Computed values

* CrFeNi14 (space group P4/mmm, no. 123), Au replacing Ni (site 1 of 5), 1 of 28 replaced: GGA-PBEsol substitution energy 0.45 eV
* VNbCSn (space group P-3m1, no. 164), neutral C vacancy (next to 6 V), 32-atom cell, μ_i = μ_i(pure element): PET-OMat-S (machine-learned potential) formation energy E_f 2.32 eV
* La2Se3 (space group R-3c, no. 167), (0001) slab, d_slab = 13.0 Å: MS0 ionisation energy 6.86 eV
* In4P3Sb, (11-20) film, about 11 Å thick ({110} on the underlying cubic axes), with Bi for the outermost Sb: GGA-PBEsol mean NN distance 2.569 Å, distance between the outermost atomic planes 10.05 Å, nearest-neighbour distance from a substitution site to the rest of the slab 2.842 Å
* Au4Ag5In, (100)-oriented slab, slab thickness of about 7 Å, indexed in the ordered cell, Ag atoms nearest the surface replaced with Cu: TM (remark: doubtful) D(E) averaged from about 0.2 eV below to about 0.2 eV above E_F 0.294 states/eV per atom
* ordered Cd0.125Hg0.375Zn0.5S (space group P3m1, no. 156), Al replacing Zn (site 2 of 4), 1 of 12 replaced: r²SCAN calculated largest eigenvalue gap in the neighborhood of the Fermi level 0.311 eV, calculated highest occupied to lowest unoccupied eigenvalue gap 0.000 eV
* Sr3Fe2O4Cl2 (space group I4/mmm, no. 139), neutral Sr vacancy (8-fold site), 33-atom cell, μ_i = μ_i(pure element): GGA-PBEsol formation energy E_f 4.30 eV
* BeZnS2 (space group Pmn21): WC (remark: doubtful) m_h* (harmonic average over directions) 0.736 m_0
* AgSbF4 (space group P4/mmm, no. 123): WC volume per atom 14.6 Å^3/atom
* BeZn2STe2 (space group P6_3mc, no. 186), Se replacing S, 1 of 8 replaced: GAM calculated largest eigenvalue gap in the neighborhood of the Fermi level 0.887 eV, calculated highest occupied to lowest unoccupied eigenvalue gap 0.887 eV
* NpO2F2 (space group R-3m), sheet, 2 layers: HSE12s calculated electronic band gap 4.81 eV
* SrPbZr2Se6 (space group Pmn2_1, no. 31): r²SCAN volume per atom 26.6 Å^3/atom
* CaPt2Ga2 (space group I4/mmm), (100) surface, 8.2 Å film: HSEsol vacuum work function 3.88 eV
* KF (space group Pm-3m, no. 221), (110) slab, d_slab = 9.0 Å: r²SCAN (remark: doubtful) calculated electronic band gap 5.47 eV [experiment: bulk KF (NaCl structure, Fm-3m): band gap 10.72 eV]
* Ag8Al (space group I4/mmm, no. 139), (100) slab, d_slab = 4.3 Å: HISS (remark: doubtful: it includes the strain energy of another functional's geometry) surface formation energy 0.97 J m⁻²
* IrGa4Al (space group I4/mcm, no. 140): r²SCAN+SOC D(E) averaged from about 0.4 eV below to about 0.4 eV above E_F 0.342 states/eV per atom
* Cr3B2 (space group P4/mbm, no. 127), (101) slab, d_slab = 8.9 Å: LDA calculated electronic band gap 0.00 eV [experiment: bulk Cr3B2 (phase not stated): band gap 0 eV (metallic, no gap)]
* wolframite-type ScNbO4 (space group P2/c), Er substituting for Nb, 1 in 4: r²SCAN total magnetic moment per cell 5 μ_B, largest atomic spin magnetic moment 3.185 μ_B
* AlBN2 (space group R3m, no. 160), (11-20) slab, d_slab = 5.7 Å: SCAN+rVV10 (remark: doubtful: it includes the strain energy of another functional's geometry) surface formation energy 1.08 J m⁻²
* Pd12Au3Bi (space group P4/mmm), neutral Au vacancy (site 1 of 2), 32-atom cell: GGA-PBEsol D(E) averaged from about 0.4 eV below to about 0.4 eV above E_F 1.073 states/eV per atom
* Ba2Sr2S3O (space group I4/mmm, no. 139): GGA-PBEsol average high-frequency dielectric constant 4.821, isotropically averaged refractive index n(λ → ∞) 2.196
* MgLa2GeO6 (space group R-3): DD-r²SCANH calculated largest eigenvalue gap in the neighborhood of the Fermi level 7.063 eV, calculated highest occupied to lowest unoccupied eigenvalue gap 7.063 eV
* ordered In0.5Ga0.5As0.5Sb0.5 (space group Pmm2, no. 25), neutral In on the Ga site (site 3 of 3), 24-atom supercell: r²SCAN average outward displacement of the defect's nearest neighbors 0.129 Å, maximum host-atom displacement Δr_max 0.131 Å
* IrPd2Zn5 (space group I4/mmm, no. 139), (100) slab, d_slab = 9.7 Å: r²SCAN+D3(BJ) (remark: doubtful) D(E) averaged from about 0.2 eV below to about 0.2 eV above E_F 0.362 states/eV per atom